DFT-r2SCAN predicts that NiAs-type PtBi has a R(450 nm) of 59 %, a R(550 nm) of 68 %, a R(633 nm) of 71 % and a R(650 nm) of 71 %. DFT-r2SCAN predicts that rhombohedral Mg₄ZrNb₃N₈ [R3̄m, No. 166] has a R(450 nm) of 33 %, a R(550 nm) of 19 %, a R(633 nm) of 10 % and a R(650 nm) of 8 %. DFT-r2SCAN gives orthorhombic Sr₄Pd₅P₅ [Cmcm, No. 63] a R(450 nm) of 35 %, a R(550 nm) of 37 %, a R(633 nm) of 41 % and a R(650 nm) of 41 %. r²SCAN+rVV10 predicts that orthorhombic Sr₂AuTe [Cmcm, No. 63] has a R(450 nm) of 34 %, a R(550 nm) of 24 %, a R(633 nm) of 19 % and a R(650 nm) of 18 %. DFT-r2SCAN predicts that Nb5B6 [Cmmm] has a R(450 nm) of 47 %, a R(550 nm) of 51 %, a R(633 nm) of 53 % and a R(650 nm) of 54 %. r²SCAN+rVV10 gives orthorhombic Sr₂PdAs₃ [Fmmm, No. 69] a R(450 nm) of 45 %, a R(550 nm) of 43 %, a R(633 nm) of 38 % and a R(650 nm) of 38 %. DFT-r2SCAN gives tetragonal Sr₂ZrPt₄Ga₃ [P4̄m2, No. 115] a R(450 nm) of 49 %, a R(550 nm) of 50 %, a R(633 nm) of 52 % and a R(650 nm) of 55 %. r²SCAN+rVV10 predicts that tetragonal Ca₃LaSe₄ [I4/mmm, No. 139] has a R(450 nm) of 15 %, a R(550 nm) of 9 %, a R(633 nm) of 8 % and a R(650 nm) of 8 %. DFT-r2SCAN predicts that Y3RhPd2 [Cmmm] has a R(450 nm) of 38 %, a R(550 nm) of 44 %, a R(633 nm) of 56 % and a R(650 nm) of 58 %. DFT-r2SCAN gives rhombohedral Mg₃Cu₈Ge [R3m, No. 160] a R(450 nm) of 64 %, a R(550 nm) of 69 %, a R(633 nm) of 69 % and a R(650 nm) of 69 %. DFT-r2SCAN predicts that La2Pd2Ge3 [Cmcm] has a R(450 nm) of 47 %, a R(550 nm) of 49 %, a R(633 nm) of 47 % and a R(650 nm) of 46 %. DFT-r2SCAN gives tetragonal TiRh₄Zn₂Ge [P4/mmm, No. 123] a R(450 nm) of 54 %, a R(550 nm) of 52 %, a R(633 nm) of 50 % and a R(650 nm) of 49 %. DFT-r2SCAN predicts that tetragonal HfPt₆Cu [P4/mmm, No. 123] has a R(450 nm) of 64 %, a R(550 nm) of 61 %, a R(633 nm) of 55 % and a R(650 nm) of 54 %. DFT-r2SCAN gives monoclinic NbV₂W₃ [C2/m, No. 12] a R(450 nm) of 56 %, a R(550 nm) of 56 %, a R(633 nm) of 58 % and a R(650 nm) of 59 %. DFT-r2SCAN predicts that orthorhombic MgPd₄Pt [Cmmm, No. 65] has a R(450 nm) of 63 %, a R(550 nm) of 66 %, a R(633 nm) of 69 % and a R(650 nm) of 70 %. DFT-r2SCAN gives tetragonal NbCo₂Ru [P4/mmm, No. 123] a R(450 nm) of 61 %, a R(550 nm) of 62 %, a R(633 nm) of 61 % and a R(650 nm) of 62 %. DFT-r2SCAN gives Ba2Pd3AuGa4 [P-4m2] a R(450 nm) of 56 %, a R(550 nm) of 70 %, a R(633 nm) of 70 % and a R(650 nm) of 71 %. DFT-r2SCAN gives orthorhombic Ho₂Ni₂Pb [Cmmm, No. 65] a R(450 nm) of 53 %, a R(550 nm) of 50 %, a R(633 nm) of 54 % and a R(650 nm) of 55 %. DFT-r2SCAN gives Mn2BiTe [P-6m2] a R(450 nm) of 47 %, a R(550 nm) of 57 %, a R(633 nm) of 55 % and a R(650 nm) of 54 %. DFT-r2SCAN gives orthorhombic BaCa [Pmma, No. 51] a R(450 nm) of 55 %, a R(550 nm) of 53 %, a R(633 nm) of 52 % and a R(650 nm) of 51 %. DFT-r2SCAN predicts that monoclinic PdAuGe₂ [P2₁/m, No. 11] has a R(450 nm) of 63 %, a R(550 nm) of 65 %, a R(633 nm) of 66 % and a R(650 nm) of 67 %. DFT-r2SCAN gives tetragonal Pt₄CuAl₃ [I4/mmm, No. 139] a R(450 nm) of 49 %, a R(550 nm) of 50 %, a R(633 nm) of 57 % and a R(650 nm) of 57 %. DFT-r2SCAN predicts that MgAu7Ga2Bi2 [C2/m] has a R(450 nm) of 73 %, a R(550 nm) of 79 %, a R(633 nm) of 80 % and a R(650 nm) of 80 %. DFT-r2SCAN gives MnGa [I4/mmm] a R(450 nm) of 49 %, a R(550 nm) of 54 %, a R(633 nm) of 57 % and a R(650 nm) of 57 %.